First-principles data

With DFT-LDA, we obtain for K substituting for Sr in Ba2SrTaO6 (P21/c) (1 in 4) (remark: doubtful: it includes the strain energy of another functional's geometry) a substitution energy of 5.0 eV.
Calculations on Te replacing P (site 2 of 3) in SrP2 (P21/c) (1 in 24) with HSE06 hybrid DFT (remark: doubtful: it includes the strain energy of another functional's geometry) yield a substitution energy of 0.9 eV.
With r2SCAN+D4, we obtain for Cl replacing S (site 2 of 3) in InGaS3 (P61) (1 in 18) (remark: doubtful: it includes the strain energy of another functional's geometry) a substitution energy of 0.6 eV.
Calculations on In replacing Al (site 1 of 3) in RhCo5Al6 (P4/mmm) (1 in 24) with PET-OMat-S (machine-learned potential) yield a substitution energy of 2.0 eV.
Calculations on Si replacing Ti in Sn2TiO4 (P42/mbc) (1 in 4) with r2SCAN meta-GGA yield a substitution energy of 2.2 eV.
Calculations on Sn replacing Al (site 1 of 4) in GaAl2AsSb2 (P3m1) (1 in 16) with r2SCAN meta-GGA yield a substitution energy of 1.2 eV.
Calculations on Pd replacing Cu in TbCu4In (F-43m) (1 in 16) with HSE06 hybrid DFT (remark: doubtful: it includes the strain energy of another functional's geometry) yield a substitution energy of -0.8 eV.
With OFR2, we obtain for Cd replacing In in AgInSe2 (R-3m) (1 in 7) (remark: doubtful: it includes the strain energy of another functional's geometry) a substitution energy of 0.5 eV.
Calculations on Hg replacing In in YTl2InBr6 (R3) (1 in 4) with HSE06 hybrid DFT (remark: doubtful: it includes the strain energy of another functional's geometry) yield a substitution energy of 1.6 eV.
With MS1, we obtain for Sb replacing As (site 2 of 6) in In7PAs6 (P1) (1 in 12) (remark: doubtful: it includes the strain energy of another functional's geometry) a substitution energy of 0.4 eV.
Calculations on Nb replacing Sc (next to 6 Ag, 2 Bi and 6 Sc) in Sc6Ag5Bi (C2/m) (1 in 12) with r2SCAN meta-GGA yield a substitution energy of 1.7 eV.
With DFT (PBEsol), we obtain for In substituting for Zn (8-fold site) in Ru9Zn7Sb8 (Fm-3m) (1 in 7) a substitution energy of 1.0 eV.